When an O atom (neighbours Ga at 1.91 Å (which has 4 O), Zn at 1.93 Å (4 O), Zn at 2.13 Å (4 O), In at 2.18 Å (3 O); 2.52 Å from the defect) at an O vacancy (charge 0; the missing O was bonded to 3 In and 1 Zn; nearest metals In at 1.3 Å, In at 2.1 Å, Zn at 2.2 Å, In at 2.9 Å and Ga at 3.0 Å) in amorphous InGaZnO4 (1 eV broadening, energy scale calibrated to ZnO's measured peak) is calculated with r²SCAN with a full core hole (remark: not checked against measurements; a learned potential made the glass), the O K-edge absorption cross section at the 1st of 3 peaks is 0.82 Mb, the maximum cross-section σ_max of O K-edge absorption peak 2 of 3 is 1.06 Mb and the peak absorption cross section σ_peak at the oxygen K edge (3rd peak out of 3) is 1.12 Mb. When an O atom (neighbours Ga at 1.84 Å (which has 4 O), Ga at 1.88 Å (5 O), In at 2.24 Å (5 O); 3.86 Å from the defect) at an O vacancy (charge +2; the missing O was bonded to 2 In and 1 Ga; nearest metals In at 2.1 Å, In at 2.7 Å, Ga at 3.0 Å, Ga at 3.1 Å and Ga at 3.2 Å) in amorphous In-Ga-O with In:Ga = 1:1 (spectrum broadened by 1 eV, photon energies calibrated using the experimental ZnO peak) is calculated with LAK with a full core hole on r²SCAN geometries (remark: not checked against measurements; a learned potential made the glass; includes a lasting rearrangement of the glass), the O K-edge absorption cross section at the 1st of 2 peaks is 1.03 Mb and the maximum cross-section σ_max of O K-edge absorption peak 2 of 2 is 0.81 Mb. When an O atom (neighbours Ga at 1.83 Å (which has 4 O), Zn at 1.89 Å (4 O), Zn at 1.95 Å (4 O)) in amorphous In-Ga-Zn oxide (In:Ga:Zn = 1:1:2) (defect-free, quenched sample 1, 1 eV broadening, energy scale calibrated to ZnO's measured peak) is calculated with LAK with a full core hole on r²SCAN geometries (remark: not checked against measurements; a learned potential made the glass), the O K-edge absorption cross section at the 1st of 3 peaks is 1.05 Mb, the maximum cross-section σ_max of O K-edge absorption peak 2 of 3 is 0.46 Mb and the peak absorption cross section σ_peak at the oxygen K edge (3rd peak out of 3) is 0.37 Mb. We ran r²SCAN with a full core hole on an O atom (neighbours Ga at 1.85 Å (which has 4 O), Zn at 1.91 Å (4 O), Zn at 2.05 Å (5 O), Zn at 2.08 Å (5 O)) in amorphous 2:1:2 indium-gallium-zinc oxide (pristine structure from quench run 3, 1 eV line broadening, absolute energy scale set by the measured peak of ZnO) (remark: not checked against measurements; a learned potential made the glass) and found that its O K-edge absorption cross section at the 1st of 2 peaks is 1.65 Mb and its maximum cross-section σ_max of O K-edge absorption peak 2 of 2 is 0.54 Mb. We ran r²SCAN with a full core hole on an O atom (neighbours Ga at 1.83 Å (which has 4 O), Zn at 1.92 Å (4 O), In at 2.17 Å (5 O), In at 2.63 Å (6 O); 2.9 Å from the defect) at an O vacancy (charge +2; the missing O was bonded to 2 In and 1 Ga; nearest metals In at 2.3 Å, Ga at 2.4 Å, In at 2.4 Å, In at 2.7 Å and Ga at 3.5 Å) in amorphous 2:1:1 indium-gallium-zinc oxide (spectrum broadened by 1 eV, photon energies calibrated using the experimental ZnO peak) (remark: not checked against measurements; a learned potential made the glass; includes a lasting rearrangement of the glass) and found that its O K-edge absorption cross section at the 1st of 3 peaks is 0.98 Mb, its maximum cross-section σ_max of O K-edge absorption peak 2 of 3 is 0.95 Mb and its peak absorption cross section σ_peak at the oxygen K edge (3rd peak out of 3) is 0.70 Mb. We ran LAK with a full core hole on r²SCAN geometries on an O atom (neighbours In at 2.11 Å (which has 5 O), In at 2.14 Å (6 O), In at 2.18 Å (5 O); 2.56 Å from the defect) at an O vacancy (charge +2; the missing O was bonded to 1 In, 2 Ga and 1 Zn; nearest metals In at 2.2 Å, Ga at 2.2 Å, Ga at 2.4 Å, Zn at 3.1 Å and Ga at 3.2 Å) in amorphous In-Ga-Zn oxide (In:Ga:Zn = 4:2:3) (1 eV broadening, energy scale calibrated to ZnO's measured peak) (remark: not checked against measurements; a learned potential made the glass; the structure isn't a minimum in HSE06) and found that its O K-edge absorption cross section at the 1st of 2 peaks is 1.20 Mb and its maximum cross-section σ_max of O K-edge absorption peak 2 of 2 is 0.75 Mb. We ran r²SCAN with a full core hole on an O atom (of a hydroxyl; neighbours Zn at 1.97 Å (which has 4 O), In at 2.15 Å (5 O); H at 0.970 Å; 0.97 Å from the defect) at interstitial H (charge +1; as a hydroxyl; nearest metals Zn at 2.5 Å, In at 2.5 Å, Zn at 2.8 Å, In at 2.8 Å and Zn at 2.8 Å) in amorphous 1:3:6 indium-gallium-zinc oxide (spectrum broadened by 1 eV, photon energies calibrated using the experimental ZnO peak) (remark: not checked against measurements; a learned potential made the glass) and found that its O K-edge absorption cross section at the 1st of 2 peaks is 0.87 Mb and its maximum cross-section σ_max of O K-edge absorption peak 2 of 2 is 1.60 Mb. We ran r²SCAN with a full core hole on an O atom (neighbours In at 2.09 Å (which has 5 O), In at 2.16 Å (6 O), In at 2.19 Å (6 O); 3.59 Å from the defect) at an O vacancy (charge +2; the missing O was bonded to 2 In and 1 Ga; nearest metals Ga at 2.4 Å, In at 2.6 Å, Ga at 3.2 Å, In at 3.3 Å and Zn at 3.4 Å) in amorphous 3:1:2 indium-gallium-zinc oxide (spectrum broadened by 1 eV, photon energies calibrated using the experimental ZnO peak) (remark: not checked against measurements; a learned potential made the glass) and found that its O K-edge absorption cross section at the 1st of 2 peaks is 0.97 Mb and its maximum cross-section σ_max of O K-edge absorption peak 2 of 2 is 0.73 Mb. We ran r²SCAN with a full core hole on an O atom (of a hydroxyl; neighbours In at 2.12 Å (which has 6 O), In at 2.31 Å (6 O); H at 0.967 Å; 0.97 Å from the defect) at interstitial H (charge +1; as a hydroxyl; nearest metals In at 2.7 Å, Ga at 2.9 Å, In at 2.9 Å, Ga at 3.2 Å and Ga at 3.3 Å) in amorphous 1:2:1 indium-gallium-zinc oxide (spectrum broadened by 1 eV, photon energies calibrated using the experimental ZnO peak) (remark: not checked against measurements; a learned potential made the glass; includes a lasting rearrangement of the glass) and found that its O K-edge absorption cross section at the 1st of 2 peaks is 1.22 Mb and its maximum cross-section σ_max of O K-edge absorption peak 2 of 2 is 0.60 Mb. We ran LAK with a full core hole on r²SCAN geometries on an O atom (neighbours Ga at 1.87 Å (which has 4 O), Ga at 1.91 Å (4 O), Ga at 1.93 Å (5 O); 2.3 Å from the defect) at an O vacancy (charge +2; the missing O was bonded to 3 Ga; nearest metals Ga at 2.0 Å, Ga at 2.1 Å, Ga at 2.7 Å, Ga at 3.0 Å and Ga at 3.0 Å) in a-Ga2O3 (spectrum broadened by 1 eV, photon energies calibrated using the experimental ZnO peak) (remark: not checked against measurements; a learned potential made the glass) and found that its O K-edge absorption cross section at the 1st of 3 peaks is 1.57 Mb, its maximum cross-section σ_max of O K-edge absorption peak 2 of 3 is 0.99 Mb and its peak absorption cross section σ_peak at the oxygen K edge (3rd peak out of 3) is 0.43 Mb. We ran LAK with a full core hole on r²SCAN geometries on an O atom (neighbours In at 2.01 Å (which has 5 O), Zn at 2.08 Å (4 O), In at 2.12 Å (6 O), In at 2.38 Å (6 O)) in amorphous In-Zn oxide (In:Zn = 1:1) (defect-free, quenched sample 2, 1 eV broadening, energy scale calibrated to ZnO's measured peak) (remark: not checked against measurements; a learned potential made the glass) and found that its O K-edge absorption cross section at the 1st of 3 peaks is 0.89 Mb, its maximum cross-section σ_max of O K-edge absorption peak 2 of 3 is 0.83 Mb and its peak absorption cross section σ_peak at the oxygen K edge (3rd peak out of 3) is 0.37 Mb. We ran r²SCAN with a full core hole on an O atom (neighbours Zn at 1.94 Å (which has 4 O), In at 2.16 Å (6 O), In at 2.17 Å (6 O), In at 2.23 Å (6 O)) in amorphous In-Ga-Zn oxide (In:Ga:Zn = 5:1:3) (defect-free, quenched sample 4, 1 eV broadening, energy scale calibrated to ZnO's measured peak) (remark: not checked against measurements; a learned potential made the glass) and found that its O K-edge absorption cross section at the 1st of 2 peaks is 1.24 Mb and its maximum cross-section σ_max of O K-edge absorption peak 2 of 2 is 1.03 Mb. When an O atom (neighbours Zn at 2.00 Å (which has 4 O), In at 2.11 Å (5 O), In at 2.36 Å (5 O), In at 2.41 Å (5 O)) in amorphous In-Ga-Zn oxide (In:Ga:Zn = 4:1:1) (defect-free, quenched sample 3, 1 eV broadening, energy scale calibrated to ZnO's measured peak) is calculated with r²SCAN with half a core hole (remark: not checked against measurements; a learned potential made the glass), the O K-edge absorption cross section at the 1st of 2 peaks is 1.35 Mb and the maximum cross-section σ_max of O K-edge absorption peak 2 of 2 is 0.92 Mb. We ran r²SCAN with half a core hole on an O atom (neighbours In at 2.04 Å (which has 5 O), In at 2.12 Å (6 O), In at 2.13 Å (5 O); 2.6 Å from the defect) at an O vacancy (charge +2; the missing O was bonded to 4 In; nearest metals In at 2.3 Å, In at 2.5 Å, In at 2.5 Å, In at 2.6 Å and In at 3.1 Å) in a-In2O3 (spectrum broadened by 1 eV, photon energies calibrated using the experimental ZnO peak) (remark: not checked against measurements; a learned potential made the glass) and found that its O K-edge absorption cross section at the 1st of 4 peaks is 1.16 Mb, its maximum cross-section σ_max of O K-edge absorption peak 2 of 4 is 0.87 Mb, its peak absorption cross section σ_peak at the oxygen K edge (3rd peak out of 4) is 0.69 Mb and its oxygen K-edge X-ray absorption cross section at peak 4 of 4 is 0.48 Mb. We ran LAK with a full core hole on r²SCAN geometries on an O atom (neighbours In at 2.15 Å (which has 6 O), In at 2.19 Å (6 O), In at 2.36 Å (6 O), Zn at 2.39 Å (5 O)) in amorphous 1:1:4 indium-gallium-zinc oxide (pristine structure from quench run 4, 1 eV line broadening, absolute energy scale set by the measured peak of ZnO) (remark: not checked against measurements; a learned potential made the glass) and found that its X-ray absorption cross section at the single peak of the oxygen K edge is 1.30 Mb. We ran LAK with a full core hole on r²SCAN geometries on an O atom (neighbours Ga at 1.86 Å (which has 4 O), Ga at 1.94 Å (4 O), Zn at 2.17 Å (5 O), In at 2.20 Å (5 O)) in amorphous In-Ga-Zn oxide (In:Ga:Zn = 1:3:2) (defect-free, quenched sample 2, 1 eV broadening, energy scale calibrated to ZnO's measured peak) (remark: not checked against measurements; a learned potential made the glass) and found that its O K-edge absorption cross section at the 1st of 2 peaks is 1.10 Mb and its maximum cross-section σ_max of O K-edge absorption peak 2 of 2 is 1.05 Mb. When an O atom (neighbours Zn at 2.02 Å (which has 4 O), Zn at 2.04 Å (4 O), Zn at 2.05 Å (4 O), In at 2.20 Å (5 O); 2.07 Å from the defect) at an O vacancy (charge +2; the missing O was bonded to 1 In and 3 Zn; nearest metals Zn at 1.9 Å, In at 2.6 Å, Zn at 2.7 Å, Zn at 2.7 Å and Zn at 3.1 Å) in amorphous In-Zn-O with In:Zn = 1:3 (spectrum broadened by 1 eV, photon energies calibrated using the experimental ZnO peak) is calculated with r²SCAN with half a core hole (remark: not checked against measurements; a learned potential made the glass), the O K-edge absorption cross section at the 1st of 3 peaks is 1.17 Mb, the maximum cross-section σ_max of O K-edge absorption peak 2 of 3 is 0.86 Mb and the peak absorption cross section σ_peak at the oxygen K edge (3rd peak out of 3) is 0.66 Mb. When an O atom (of a hydroxyl; neighbours Ga at 2.02 Å (which has 5 O), Zn at 2.07 Å (4 O), In at 2.48 Å (6 O); H at 0.979 Å; 0.98 Å from the defect) at interstitial H (charge +1; as a hydroxyl; nearest metals Ga at 2.5 Å, Zn at 2.6 Å, In at 2.8 Å, In at 2.8 Å and In at 3.0 Å) in amorphous 2:2:1 indium-gallium-zinc oxide (spectrum broadened by 1 eV, photon energies calibrated using the experimental ZnO peak) is calculated with LAK with a full core hole on r²SCAN geometries (remark: not checked against measurements; a learned potential made the glass), the X-ray absorption cross section at the single peak of the oxygen K edge is 1.44 Mb. When an O atom (of a hydroxyl; neighbours Zn at 2.11 Å (which has 4 O), In at 2.26 Å (6 O), In at 2.28 Å (5 O); H at 0.977 Å; 0.98 Å from the defect) at interstitial H (charge +1; as a hydroxyl; nearest metals In at 2.6 Å, In at 2.7 Å, Zn at 2.9 Å, In at 2.9 Å and In at 3.1 Å) in amorphous 3:1:1 indium-gallium-zinc oxide (spectrum broadened by 1 eV, photon energies calibrated using the experimental ZnO peak) is calculated with r²SCAN with half a core hole (remark: not checked against measurements; a learned potential made the glass), the O K-edge absorption cross section at the 1st of 2 peaks is 1.13 Mb and the maximum cross-section σ_max of O K-edge absorption peak 2 of 2 is 1.25 Mb. We ran LAK with a full core hole on r²SCAN geometries on an O atom (neighbours Ga at 1.83 Å (which has 4 O), Zn at 1.96 Å (4 O), In at 2.04 Å (5 O)) in amorphous In-Ga-Zn oxide (In:Ga:Zn = 5:1:6) (defect-free, quenched sample 1, 1 eV broadening, energy scale calibrated to ZnO's measured peak) (remark: not checked against measurements; a learned potential made the glass) and found that its O K-edge absorption cross section at the 1st of 2 peaks is 0.67 Mb and its maximum cross-section σ_max of O K-edge absorption peak 2 of 2 is 1.28 Mb.